Computed values

orthorhombic HfPt2Si (space group Cmcm, No. 63), partner: MgO(001) by a learned potential, on a structure that it relaxed and DFT didn't → work of adhesion Wad with MgO(001) from a machine-learning potential (structure relaxed with that potential, not DFT) 0.95 J m-2, wetting ratio with the (001) surface of MgO predicted by a machine-learning force field on a geometry optimised by that force field and not by DFT 0.19, MLIP-predicted interfacial energy γ with MgO(001) for a geometry optimized by the MLIP rather than DFT 2.75 J m-2